First-principles data

formula	symmetry	system	theory	remark	result
wurtzite GaN	P63mc	Fe on Ga's site next to interstitial N, charge +2, spin 2, about C1 symmetry, nucleus: Ga with 4 N at 1.93 to 1.96 Å, 3.2 Å from the atom with the most spin, mean of 2 alike	r²SCAN on HSE06 geometries	may be spin-contaminated; the isotropic part lacks core polarization; in a test radical the isotropic part was over 25% off the all-electron value	isotropic ⁶⁹Ga hyperfine coupling a 8.79 MHz; axial ⁶⁹Ga hyperfine coupling b (A∥ = a + 2b) 1.53 MHz
atomic H adsorbed on Si-terminated NiSi2(111) precovered with 8.7 Cl per nm²	-	1.15 nm² cell	rev-vdW-DF2	this method missed its lab check on clean surfaces; the surface itself rearranges	formation energy (against H2(g)) -0.04 eV; change in adsorption energy from the clean surface (positive if weaker) 0.24 eV
C adsorbed on the Si-terminated (112) surface of tetragonal WSi2 with 12.1 preadsorbed O atoms per nm²	-	1.24 nm² cell	RPBE//rev-vdW-DF2	the same calculation in rev-vdW-DF2 missed its lab check on clean surfaces; the surface itself rearranges; the layer rearranges into a higher form than its reference, and a lower one may exist; may include a further rebuilding of the surface	formation energy (against CH4(g) and H2(g)) 2.62 eV; change in adsorption energy from the clean surface (positive if weaker) 0.16 eV
short-circuited Ti/wz-Zn0.67Mg0.33O/Ti heterostructure with all layers (0001)-oriented	-	8 cation planes thick, ordered alloy with zigzag chains of the rarer cation, hcp Ti strained to fit the film, single domain, at the interface that the polarization points away from	r²SCAN+rVV10	not checked against measurements; an electrode reconstructed; an interface reacted	areal density of contacts from the film's O to the electrode's Ti 51.4 per nm²; shortest length of contacts from the film's O to the electrode's Ti 1.96 Å; mean length of contacts from the film's O to the electrode's Ti 2.06 Å; areal density of contacts from the film's Zn to the electrode's Ti 22.0 per nm²; shortest length of contacts from the film's Zn to the electrode's Ti 2.56 Å; mean length of contacts from the film's Zn to the electrode's Ti 2.87 Å
α-cristobalite SiO2(101) with 4.9 single silanols per nm²	-	O atom (in ClCrO2; bonded to Cr; accepting an H bond from O; one of 2 alike) of the adsorbed product of the step O-H* + CrO2Cl2 → O-CrO2Cl* + HCl, coverage 0.61 per nm²	r²SCAN+rVV10	the product may have lower forms	bond length O-Cr 1.58 Å; hydrogen-bond length from H to its acceptor (accepted from O) 2.05 Å; height above the adsorbate-free surface's top heavy atom 1.4 Å
cubic InP	F-43m, no. 216	primary P recoil, bonded to 4 In, 144-atom cell at 0 K, kicked along [-0.08 -1 -0.75], 33° from pointing at a bonded neighbour, on a line that passes 0.7 Å from the P atom 4.1 Å ahead	r²SCAN molecular dynamics	not checked against measurements	threshold displacement energy (for any lasting damage) 15.0 eV
bare MgO(100) surface	-	ordered monolayer of the carboxylic acid C7H6O2 (R-COOH → RCOO* + H*, R = phenyl, H* on a surface anion)	r²SCAN+rVV10 on rev-vdW-DF2 geometries	not checked against measurements; a small difference, which magnifies errors	reaction energy per added molecule (on going from 3.25 to 3.79 per nm², negative if favourable) -2.7 eV; reaction energy per added molecule (on going from 3.79 to 4.55 per nm², negative if favourable) -1.7 eV
isolated Cr adatom at the B-type step (triangular microfacet) on Ag(111)	-	-	transition-state theory on r²SCAN+rVV10	this method missed its lab check on barriers; only a scale, as the barrier is under 3 kT	rate per path of hopping on the terrace (25 °C) 3.7e+11 s⁻¹; rate per path of hopping on the terrace (100 °C) 4.9e+11 s⁻¹; rate per path of hopping on the terrace (250 °C) 6.9e+11 s⁻¹; rate per path of hopping on the terrace (400 °C) 8.3e+11 s⁻¹
N on O's site in amorphous Ga-Zn oxide (Ga:Zn = 1:2)	-	mean over 5 sites with 1 Ga + 3 Zn around the replaced O	HSE06	a learned potential made the glass; not checked against measurements, and a related check on crystals missed; the RPA puts such levels lower in energy	transition level below conduction band (+1/-1) 1.29 eV
NbAl3	I4/mmm	cleavage on the (101) plane, D022 structure, cut between atomic planes 0.87 Å apart, with Al outermost on both sides	r2SCAN	r2SCAN probably overstates the clean faces' magnetism	rigid separation energy (at a rigid opening of 0.15 Å) 0.106 J/m²; rigid separation energy (at a rigid opening of 0.3 Å) 0.371 J/m²; rigid separation energy (at a rigid opening of 0.45 Å) 0.733 J/m²; rigid separation energy (at a rigid opening of 0.6 Å) 1.145 J/m²; rigid separation energy (at a rigid opening of 0.67 Å) 1.346 J/m²; rigid separation energy (at a rigid opening of 0.8 Å) 1.717 J/m²
reaction Ru(acac)2(CO)2* → Ru(CH3C(O)CC(CH3)O)(acac)(CO)2* + H* on Al-terminated RuAl(100)	-	acac: acetylacetonate	harmonic transition-state theory on optB88-vdW//rev-vdW-DF2	the same calculation in rev-vdW-DF2 missed its lab check on barriers; the barrier may be far too high, as the path may not begin at the reactant's lowest pose	log10 of the forward rate constant in s⁻¹ (200 °C) -2.5; log10 of the forward rate constant in s⁻¹ (300 °C) 0.0; log10 of the forward rate constant in s⁻¹ (400 °C) 1.8
interstitial O near the interface of Al2O3 on Al0.25Ga0.75N(0001)	-	0.9 Å into the amorphous Al2O3 from interface 1, the Ga face, (0001), of Al0.25Ga0.75N against Al2O3, bonded to 3 Al at charge +1, bonded to 3 Al at charge -2	HSE06	one site in one model	net spin moment (charge state -1) 1 μB; length of the O atom's shortest bond, to Al (charge state -1) 1.799 Å; intrinsic atomic orbital (IAO) charge of the O atom (charge state -1) -0.72 e; largest Hirshfeld spin of one atom, on O (charge state -1) 0.55 μB
transition state of the gas-phase protolysis WO2Cl2 + (CH3)3CNH2 → WO2((CH3)3CNH)Cl + HCl	-	singlet path	ωB97X-D3(BJ)	-	W-Cl distance (breaking bond) 3.09 Å; W-Cl Mayer bond order (breaking bond) 0.25; H-N distance (breaking bond) 1.49 Å; H-N Mayer bond order (breaking bond) 0.22; W-N distance (forming bond) 2.02 Å; W-N Mayer bond order (forming bond) 0.87
clean rutile GeO2(110)	-	ordered monolayer of the sulfonic acid C6H6O3S (R-SO3H → RSO3* + H*, R = phenyl, H* on a surface anion), 3.74 molecules per nm², 2 per cell	r²SCAN+rVV10 on rev-vdW-DF2 geometries	this kind of calculation missed its lab check; sensitive to the slab's thickness; such changes were mostly too negative	change in work function on coating (the step in the vacuum level, with no band bending) -2.49 eV
β-Ga2O3	C2/m	In on Ga's site next to Li on Ga's site, charge -1, spin 1/2, on the Ga site with 4 O at a mean 1.84 Å and the Ga site with 6 O at a mean 2.00 Å, about C1 symmetry, nucleus: Ga with 6 O at 1.92 to 2.07 Å, 1.98 Å from the atom with the most spin	DD-PBE0 on HSE06 geometries	the sign means little, as η is near 1	quadrupole coupling eQVzz/h of ⁶⁹Ga -5.12 MHz
the reaction SiH2Cl2* → SiHCl2* + H* on Si-terminated TaSi2(10-12) precovered with 7.9 Br per nm²	-	1.53 nm² cell	RPBE//rev-vdW-DF2	the surface itself rearranges; the layer rearranges into a higher form than its reference, and a lower one may exist; the layer has a lower arrangement that the search missed; may include a further rebuilding of the surface; the barrier may be far too high, as the top wasn't joined to the reactant; no saddle, as the path falls straight to the products	energy of the proposed path's top above the separately adsorbed products 1.21 eV